Simulation summary

r2SCAN+rVV10 run on galena (PbS) (space group #225), Al_i finished: shortest Al–S bond length, q = +3 = 2.26 Å